DFT results

LaScC (space group Pmmn), (010) surface, 18.3 Å film; r2SCAN+SOC; density of states N(E) averaged over approximately EF ± 0.2 eV: 0.777 states/eV per atom
MgAg2Cu, (100)-oriented slab, about 10 Å thick ({110} on the underlying tetragonal axes), with Au for the outermost Ag; vdW-DF; density of states N(E) averaged over approximately EF ± 0.2 eV: 0.329 states/eV per atom
CaPb (space group P4/mmm); r2SCAN meta-GGA; density of states N(E) averaged over approximately EF ± 0.2 eV: 0.350 states/eV per atom
TaWSi4 (space group No. 123), (1 1 0)-oriented surface, 6.8 Å film; MS0; density of states N(E) averaged over approximately EF ± 0.2 eV: 0.681 states/eV per atom
Ti4C3O (space group R-3m), (11-20) surface, 7.6 Å film; DFT-LDA; density of states N(E) averaged over approximately EF ± 0.2 eV: 0.379 states/eV per atom
Zn3Al (space group No. 123); DFT (PBEsol); density of states N(E) averaged over approximately EF ± 0.2 eV: 0.311 states/eV per atom; Hill-averaged shear modulus GH: 23.16 GPa; E_VRH: 63.79 GPa; single-crystal elastic constant C11: 135.3 GPa; single-crystal elastic constant C12: 79.30 GPa; single-crystal elastic constant C13: 49.84 GPa
Ti4IrCu (space group P4/mmm), (110) surface, 6.4 Å film; r2SCAN+SOC; density of states N(E) averaged over approximately EF ± 0.2 eV: 1.198 states/eV per atom
Ba4Ag2N, (010)-oriented slab, about 12 Å thick (on the ordered crystal's own axes), with Pb for the outermost Ba; GAM; density of states N(E) averaged over approximately EF ± 0.2 eV: 0.657 states/eV per atom
Co2PtNi2Al5 (space group No. 123), (1 1 0)-oriented surface, 6.0 Å film; r2SCAN+rVV10; density of states N(E) averaged over approximately EF ± 0.2 eV: 0.651 states/eV per atom
TiW3 (space group No. 71), (0 1 0)-oriented surface, 8.9 Å film; r2SCAN+SOC; density of states N(E) averaged over approximately EF ± 0.2 eV: 0.934 states/eV per atom
Ir2AuSi2 (space group No. 139), (1 0 1)-oriented surface, 3.5 Å film; r2SCAN meta-GGA (remark: doubtful); density of states N(E) averaged over approximately EF ± 0.2 eV: 0.301 states/eV per atom
Fe2Ni (space group No. 63), (0 0 1)-oriented surface, 3.4 Å film; DFT (PBEsol); density of states N(E) averaged over approximately EF ± 0.2 eV: 1.139 states/eV per atom; spin polarization near the Fermi level: -68.44 %; highest spin magnetic moment among all atomic sites: 2.851 μ_B
Ti3SnC (space group P4/mbm), (100) surface, 8.9 Å film; r2SCAN+SOC; density of states N(E) averaged over approximately EF ± 0.2 eV: 0.867 states/eV per atom
ZrPdSb (space group No. 62), (0 0 1)-oriented surface, 15.8 Å film; r2SCAN meta-GGA; density of states N(E) averaged over approximately EF ± 0.2 eV: 0.532 states/eV per atom
Ca3Zn4 (space group No. 71), (0 1 0)-oriented surface, 6.6 Å film; r2SCAN meta-GGA (remark: doubtful); density of states N(E) averaged over approximately EF ± 0.2 eV: 0.669 states/eV per atom
La5Ga2 (space group Ibam), (100) surface, 7.9 Å film; HSE06 hybrid DFT; density of states N(E) averaged over approximately EF ± 0.2 eV: 1.186 states/eV per atom
MgLaNi2P2 (space group No. 164), (11-20)-oriented surface, 7.9 Å film; N12; density of states N(E) averaged over approximately EF ± 0.2 eV: 0.630 states/eV per atom
Ag3Zn3In (space group No. 176), (0001)-oriented surface, 7.0 Å film; HSE12s (remark: doubtful); density of states N(E) averaged over approximately EF ± 0.2 eV: 0.294 states/eV per atom
BaRuIrAs2, (100)-oriented slab, about 8 Å thick; HSEsol; density of states N(E) averaged over approximately EF ± 0.2 eV: 0.374 states/eV per atom
RhCoCu2Al6 (space group P3m1), (11-20) surface, 6.1 Å film; r2SCAN meta-GGA; density of states N(E) averaged over approximately EF ± 0.2 eV: 0.554 states/eV per atom
Fe2Co3Ni4 (space group C2/m); HSE06 hybrid DFT; density of states N(E) averaged over approximately EF ± 0.2 eV: 0.273 states/eV per atom; spin polarization near the Fermi level: -27.74 %; highest spin magnetic moment among all atomic sites: 3.308 μ_B
RuCu2Al3 (space group No. 123); HSE06 hybrid DFT; density of states N(E) averaged over approximately EF ± 0.2 eV: 0.143 states/eV per atom
IrCoAl2 (space group No. 123); r2SCAN meta-GGA; density of states N(E) averaged over approximately EF ± 0.2 eV: 0.216 states/eV per atom; spin polarization near the Fermi level: 31.65 %; highest spin magnetic moment among all atomic sites: 0.564 μ_B
Ca2PtAu (space group No. 38), (0 1 0)-oriented surface, 3.9 Å film; DFT-LDA (remark: doubtful); density of states N(E) averaged over approximately EF ± 0.2 eV: 0.625 states/eV per atom
RhZnSn (space group F-43m), (110) surface, 8.6 Å film; r2SCAN meta-GGA; density of states N(E) averaged over approximately EF ± 0.2 eV: 0.480 states/eV per atom
hexagonal ZrO; HSE06 hybrid DFT; density of states N(E) averaged over approximately EF ± 0.2 eV: 0.018 states/eV per atom
ThCuAsO (space group No. 129); DFT-LDA; density of states N(E) averaged over approximately EF ± 0.2 eV: 0.055 states/eV per atom
IrSnS4 (space group No. 10), 2D sheet, 1 layer; rVV10; density of states N(E) averaged over approximately EF ± 0.2 eV: 0.937 states/eV per atom
BaRh2In (space group No. 166), (11-20)-oriented surface, 11.5 Å film; HSE06 hybrid DFT; density of states N(E) averaged over approximately EF ± 0.2 eV: 0.379 states/eV per atom
Ta3Al (space group Cmcm); DFT (PBEsol); density of states N(E) averaged over approximately EF ± 0.2 eV: 0.513 states/eV per atom
GdBi (space group Fm-3m); MS-B86bl; density of states N(E) averaged over approximately EF ± 0.2 eV: 0.140 states/eV per atom; highest spin magnetic moment among all atomic sites: 6.847 μ_B
Zr4NiAg (space group No. 124), (1 0 1)-oriented surface, 6.2 Å film; BEEF-vdW; density of states N(E) averaged over approximately EF ± 0.2 eV: 1.282 states/eV per atom